First-principles data

a-In$_2$O$_3$:H_i, 180-atom sample no. 5 | HISS + transition-state theory with r2SCAN prefactors (remark: a learned potential made the glass; the activation energy is too high, to judge by measurements) | Arrhenius E$_a$ of defect diffusivity D, charge +1, 100–400 °C 1.45 eV | log₁₀(D₀ / cm² s⁻¹) for charge state +1, 100–400 °C -0.8